Calculated properties

| Compound | Space group | Functional | Result |
|---|---|---|---|
| Pr3Co11B4 | #191 | r2SCAN | magnetic moment at the boron sites with 4f moments omitted -0.03 μB |
| Nd2Mo2O7 | I41/a | r²SCAN+U | magnetic moment at the molybdenum sites with 4f moments omitted 1.17 μB |
| anti-Th3P4-type Tb4Bi3 | - | r²SCAN+rVV10 | magnetic moment at the terbium sites with 4f moments omitted 0.31 μB; magnetic moment at the bismuth sites with 4f moments omitted -0.04 μB |
| Cs2Pr2PaSe6 | #12 | r²SCAN+rVV10 | magnetic moment at the protactinium sites with 4f moments omitted 0.96 μB |
| DyFe4Ge2 | P42/mnm | r2SCAN | magnetic moment at the dysprosium sites with 4f moments omitted -0.15 μB; magnetic moment at the iron sites with 4f moments omitted 2.68 μB; magnetic moment at the germanium sites with 4f moments omitted -0.07 μB |
| ErCo9Si2 | I41/amd | r2SCAN | magnetic moment at the erbium sites with 4f moments omitted -0.18 μB; magnetic moment at the silicon sites with 4f moments omitted -0.08 μB |
| Na4Pm3PuS8 | #166 | r2SCAN | magnetic moment at the plutonium sites with 4f moments omitted 4.73 μB |
| ErFe2B2 | #139 | r2SCAN | magnetic moment at the erbium sites with 4f moments omitted -0.06 μB; magnetic moment at the iron sites with 4f moments omitted 1.83 μB; magnetic moment at the boron sites with 4f moments omitted -0.15 μB |
| orthorhombic neodymium manganite | - | r²SCAN+U | magnetic moment at the manganese sites with 4f moments omitted 3.36 μB |
| Nd2Fe17N3 | #166 | r2SCAN | magnetic moment at the neodymium sites with 4f moments omitted -0.13 μB; magnetic moment at the nitrogen sites with 4f moments omitted 0.05 μB |
| Tl2Tm2PaSe6 | #12 | r²SCAN+rVV10 | magnetic moment at the protactinium sites with 4f moments omitted 0.97 μB |
| Tb3Fe5O12 garnet | - | r²SCAN+U | magnetic moment at the oxygen sites with 4f moments omitted 0.07 μB |
| SmScGe | I4/mmm | r2SCAN | magnetic moment at the samarium sites with 4f moments omitted 0.24 μB; magnetic moment at the scandium sites with 4f moments omitted 0.26 μB; magnetic moment at the germanium sites with 4f moments omitted -0.06 μB |
| Er3Co11B4 | #191 | r2SCAN | magnetic moment at the boron sites with 4f moments omitted -0.03 μB |
| Ho4FeGa12 | #229 | r2SCAN | magnetic moment at the iron sites with 4f moments omitted 2.32 μB |
| DyTiGe | #129 | r2SCAN | magnetic moment at the dysprosium sites with 4f moments omitted -0.16 μB; magnetic moment at the titanium sites with 4f moments omitted 0.74 μB |
| NdScGe | I4/mmm | r2SCAN | magnetic moment at the neodymium sites with 4f moments omitted 0.25 μB; magnetic moment at the scandium sites with 4f moments omitted 0.25 μB; magnetic moment at the germanium sites with 4f moments omitted -0.06 μB |
| Pr3Al4AmO12 | #5 | r2SCAN | magnetic moment at the americium sites with 4f moments omitted 5.51 μB |